Simulation summary

HSE06 on r2SCAN geometries predicts that an In atom (bonded to 6 O; 3.56 Å from the defect) at an O vacancy holding one H (charge +1; as H on metal; the missing O was bonded to 1 In, 1 Ga and 1 Zn; nearest metals Zn at 1.9 Å, In at 2.1 Å, Ga at 2.7 Å, Zn at 3.4 Å and Zn at 3.4 Å) in amorphous InGaZnO4 of low density (5.53 g/cm³) (remark: such values missed their lab check, which had only other elements; a learned potential made the glass; includes a lasting rearrangement of the glass; the sign means little, as η is near 1) has a ¹¹⁵In nuclear quadrupole coupling constant (C_Q) of -203 MHz.